DFT results

crystal, symmetry, system, theory, remark, result
"ZnO(0001) (wurtzite, hydroxylated, 5.6 bridging OH/nm²)", -, "surface O atom (bonded to H and Zn, and to In of the adsorbate; 0.5 Å above the adsorbate-free surface's top heavy atom) beside the adsorbed product of the step O-H* + In(acac)3 → O-In(acac)2* + Hacac, coverage 0.92 per nm²", r2SCAN ΔSCF on r2SCAN+rVV10 geometries, "its lab check passed, but had no case like this; the slab has an unscreened polarization field; the slab's own field lowers the top's lines by roughly 0.2 eV against the substrate's; the product may have lower forms", "core-level O 1s binding energy (from the vacuum level of the adsorbate-free surface, calibrated to one measured line) 534.72 eV; core-level O 1s binding-energy shift (relative to the substrate's own line) 1.44 eV; initial-state part of the O 1s shift (relative to the substrate's own line) 0.36 eV"
ZnInGaO4, R3m, "Gd on In's site, ordered model, neutral, 1e20 defects/cm³", r2SCAN + T-matrix and Boltzmann transport, "this method missed its lab check; the real, disordered material conducts heat much less well", mean phonon-defect scattering rate from the force-constant change alone (0.5 THz) 0.0022 ns⁻¹; mean phonon-defect scattering rate from the force-constant change alone (1 THz) 0.035 ns⁻¹; mean phonon-defect scattering rate from the force-constant change alone (1.5 THz) 0.18 ns⁻¹; mean phonon-defect scattering rate from the force-constant change alone (2 THz) 0.89 ns⁻¹; mean phonon-defect scattering rate from the force-constant change alone (3 THz) 17 ns⁻¹; mean phonon-defect scattering rate from the force-constant change alone (4 THz) 20 ns⁻¹
the reaction CCCHCHCO* → CCHCHCC* + O* on Rh(100), -, -, r2SCAN+rVV10//rev-vdW-DF2, the same calculation in rev-vdW-DF2 missed its lab check, activation barrier from the adsorbed reactant 1.25 eV
B at the Ru(0001)/bilayer graphene coincidence interface, -, "one solute atom per 0.82 nm², matched at 13:16 surface cells, rotated by 13.9°, graphene strained by -1% and -1%", r2SCAN+rVV10, "not checked against measurements; an idealized interface, with no sites tried inside the graphene", segregation energy from an interstitial site in bulk Ru (negative if bound) (most stable site) -0.75 eV
lead zirconate titanate 50/50, R3m, gold substituting for zirconium, r2SCAN with HSE06 band edges, such peaks were too low in GaN, emission peak if radiative (electron capture at charge +1) 1.29 eV
the reaction SiH2I2* → SiHI2* + H* on Si-terminated Mo3Si(110) precovered with 7.4 Br per nm², -, 1.35 nm² cell, RPBE//rev-vdW-DF2, "the layer rearranges into a higher form than its reference, and a lower one may exist; only an estimate, as no saddle converged; the reactant is unbound in this method, so this means little", activation barrier from the adsorbed reactant 2.05 eV
monoclinic HfO2, P21/c, "Sr on Hf's site next to interstitial Cu, charge +1", DFT-r2SCAN, -, Bader charge of O (one atom 1.4 Å from the defect's centre) -1.15 e; Bader charge of O (one atom 1.5 Å from the defect's centre) -1.15 e; Bader charge of O (one atom 2.4 Å from the defect's centre) -1.35 e; Bader charge of O (one atom 2.7 Å from the defect's centre) -1.28 e; Bader charge of Hf (one atom 2.8 Å from the defect's centre) 2.60 e; Bader charge of O (one atom 2.9 Å from the defect's centre) -1.35 e
S diffusing along the (11-22)[1-100] STGB of hcp Ru, -, -, DFT-r2SCAN, this method missed its lab check, migration barrier of the pair of substitutional S and a vacancy on Ru sites (along [1-100]) 2.38 eV; migration barrier of the pair of substitutional S and a vacancy on Ru sites (along [11-2-3]) 2.00 eV; migration barrier of the S interstitial or interstitialcy (along [1-100]) 2.53 eV; migration barrier of the S interstitial or interstitialcy (along [11-2-3]) 1.88 eV
interstitial O in non-crystalline Ga-Zn oxide of metal ratio Ga:Zn = 5:1, -, -, DFT-r2SCAN, a learned potential made the glass; not checked against measurements; a lower hop is often missed, "standard deviation over sites of the lowest single-hop barrier (charge -2, the spare oxide ion moves on) 0.24 eV"
gaseous HfCl3(hmds), -, name: (bis(trimethylsilyl)amido)trichlorohafnium, ωB97X-D3(BJ), -, zero-point energy 6.393 eV
low-cristobalite SiO2(101) (single-silanol coverage: 4.9 nm⁻²), -, "band of the O-H stretch of hydrogen-bonded OH bonded to Si (the 3rd highest in wavenumber of 4 such; one mode per cell) at the reacting site before the step Si-O-H* + HfCl4 → Si-O-HfCl3* + HCl (earlier: SiCl4 binds at O-H and loses Cl as HCl, then H2O replaces the grafted group's Cl with OH, releasing HCl (three times)), 1.6 nm² cell", rev-vdW-DF2, not checked against measurements, "infrared intensity (per cell, field normal to the surface) 85 km/mol"
β-Si3N4 (10-10) surface without adsorbates, -, "B atom (bonded to 3 Cl, and to N of the surface) of intact adsorbed BCl3, coverage 0.76 per nm²", HSE06 ΔSCF on r2SCAN+rVV10 geometries, "its lab check passed, but had no case like this; at best metastable, as a reacted form is lower; a bond of the surface opens; less sure, as electrons probably drifted into a level that the hole pulls down", "core-level B 1s binding energy (from the vacuum level of the adsorbate-free surface, calibrated to one measured line) 200.24 eV"
cubic yttrium sesquioxide, Ia-3, "iron substituting for yttrium, charge +1, spin 2, on the Y site with 6 O at a mean 2.28 Å, about Ci symmetry, nucleus: Y with 6 O at 2.23 to 2.33 Å, 4.01 Å from the atom with the most spin, mean of 2 alike", PBEsol on HSE06 geometries, -, net spin on the atom (in its Voronoi cell) 0.004 electrons
wurtzite gallium mononitride, P63mc, "magnesium substituting for gallium neighboring beryllium substituting for gallium, charge -1, spin 1/2, about C1 symmetry, nucleus: Ga with 4 N at 1.94 to 1.96 Å, 3.44 Å from the atom with the most spin", r2SCAN on HSE06 geometries, "the sign means little, as η is near 1", quadrupole coupling eQVzz/h of ⁶⁹Ga -5.98 MHz
amorphous In-Ga-O with In:Ga = 1:5, -, "O atom (bonded to 3 In and 1 Ga; 3.98 Å from the defect) at interstitial H (charge -1; as H on metal; nearest metals Ga at 1.6 Å, In at 2.1 Å, Ga at 3.0 Å, Ga at 3.0 Å and Ga at 3.3 Å)", LAK on r2SCAN geometries, such values missed their lab check; a learned potential made the glass; usually not the lowest form at this charge, quadrupole coupling C_Q of ¹⁷O -3.48 MHz
"reaction Si(SiH3)F2-SiH3 + F⁻ (Si-Si cleavage, aqueous, Si cluster model)", -, "6 further explicit waters, etchant at 1 mol/L, an alternative to the lowest path found, associative path", r2SCAN-D4/SMD//B3LYP-D4, this method missed its lab check, Gibbs energy barrier at 25 °C (largest rise from the reactants or any minimum reached first) 59.2 kJ/mol